[rev-vdW-DF2] the reaction Ru(PhEt)(chd)* → Ru(cyclo[C(CHCH3)CHCHCHCHCH])(chd)* + H* on Ru(0001) precovered with 10.1 H per nm², 1.59 nm² cell, PhEt: ethylbenzene, chd: 1,3-cyclohexadiene (remark: the search may have missed a lower arrangement of the layer): dTS(C-H), breaking bond = 1.47 Å, magnitude of the imaginary frequency at the transition state in the rigid-slab approximation = 841 cm^-1, net Bader charge on the adsorbate in the activated complex = -0.14 e, zero-point energy contribution to the forward activation barrier = -0.14 eV